DFT results

Task: estimate the r²SCAN result for Na6 O9 S2 (Fm-3m).
Answer: density 2.57 g/cm³, energy above the lowest-energy combination of other phases -13 meV/atom and cohesive energy 4.11 eV/atom

Task: estimate the r²SCAN+U result for CsKV2F6 (cesium potassium vanadium fluoride) (P63/mmc).
Answer: density 4.05 g/cm³ and energy above the lowest-energy combination of other phases 40 meV/atom

Q: What does r²SCAN give for KAuF6 (potassium gold fluoride) (R-3m)?
A: The density is 4.80 g/cm³, the energy above the lowest-energy combination of other phases is 6 meV/atom and the cohesive energy is 2.88 eV/atom.

Task: estimate the r²SCAN result for Sr3YV2O8 (strontium yttrium vanadium oxide) (Cm).
Answer: density 5.32 g/cm³, energy above the lowest-energy combination of other phases 12 meV/atom and cohesive energy 6.10 eV/atom

Task: estimate the r²SCAN+U result for SrFe2F6 (strontium iron fluoride) (C2/c).
Answer: density 3.91 g/cm³

Task: estimate the r²SCAN result for MgBeI4 (magnesium beryllium iodide) (I41/a).
Answer: density 3.94 g/cm³, energy above the lowest-energy combination of other phases 44 meV/atom and cohesive energy 2.66 eV/atom

Task: estimate the r²SCAN result for OsF4 (osmium fluoride) (Fdd2).
Answer: density 6.69 g/cm³, energy above the lowest-energy combination of other phases 92 meV/atom and cohesive energy 4.09 eV/atom

Q: What does r²SCAN+U give for MnTcO3 (manganese technetium oxide) (Pnma)?
A: The density is 6.21 g/cm³ and the energy above the lowest-energy combination of other phases is 11 meV/atom.

Q: What does r²SCAN+rVV10 give for K1 Ni1 O6 Te1 (P312)?
A: The density is 4.16 g/cm³, the energy above the lowest-energy combination of other phases is 122 meV/atom, the cohesive energy is 3.91 eV/atom and the Fermi-level density of states is 0.35 per eV per atom.

Q: What does r²SCAN give for W2CoNiSi2 (Ama2)?
A: The density is 12.45 g/cm³, the cohesive energy is 6.16 eV/atom and the Fermi-level density of states is 0.46 per eV per atom.

Task: estimate the r²SCAN+rVV10 result for TlBO2 (P21).
Answer: density 6.32 g/cm³, energy above the lowest-energy combination of other phases 52 meV/atom and cohesive energy 5.52 eV/atom

Q: What does r²SCAN give for O6 Tb2 Te1 (P312)?
A: The density is 7.21 g/cm³.